1. Cs2Si(OH)6 (R-3): DFT-r2SCAN E_form -1.6 eV/atom
2. PaGaSr₂O₆ (P2₁/c): DFT-HSE06 computed Eg^dir 5.20 eV, bandgap calculated with spin–orbit coupling (SOC) 4.92 eV, computed lowest direct energy gap with spin–orbit effects 4.96 eV
3. Gd₂EuO₄ (Fd3̄m): DFT-r2SCAN E_form -3.5 eV/atom
4. ZnRh₂Si (Fm3̄m): DFT-r2SCAN volume-normalized absorption cross section of a small nanosphere in water (400–700 nm) 16 μm²/μm³, volume-normalized absorption cross section of a small nanosphere in water (700–1350 nm) 7.6 μm²/μm³
5. NiWO₉P₂ (Pnma): DFT-HSE06 largest magnitude of the magnetisation integrated over one Ni-centred atomic sphere 1.72 μB
6. InNi₃Ca₃ (Cmcm): DFT-r2SCAN lightness (L*) 79, CIELAB red-green coordinate a* 1, CIELAB b* (+ yellow, − blue) 2, CIELAB chroma 2
7. KTlSnBr6 (P-31c): r2SCAN+rVV10 average partial charge on potassium by Bader partitioning 0.85 e, average partial charge on thallium by Bader partitioning 0.73 e, average partial charge on tin by Bader partitioning 1.80 e, average partial charge on bromine by Bader partitioning -0.56 e
8. GaRuTa (P6̄2m): DFT-r2SCAN Fermi-level density of states g(EF) in the presence of SOC 0.26 per eV per atom
9. AuCoMn₂ (P4/mmm): DFT-r2SCAN unsigned on-site spin magnetic moment (Mn, w/ SOC) 3.79 μB, unsigned on-site spin magnetic moment (Co, w/ SOC) 1.70 μB
10. Au₃CuY₂Ge₄ (P4̄m2): DFT-r2SCAN Y 4d PDOS at EF (states/eV/Y atom) 0.47, Cu 3d PDOS at EF (states/eV/Cu atom) 0.10, Au 5d PDOS at EF (states/eV/Au atom) 0.11, Ge 4s PDOS at EF (states/eV/Ge atom) 0.071, Ge 4p PDOS at EF (states/eV/Ge atom) 0.30
11. CaSr₅Br₁₂ (C2/m): r2SCAN+rVV10 average Bader volume per Sr atom 19.7 Å³, average Bader volume per Ca atom 14.1 Å³, average Bader volume per Br atom 43.2 Å³
12. Ca2IrAl (R3m): r2SCAN+rVV10 real permittivity ε′ at 633 nm 0.70, Im(ε) at 633 nm 9.7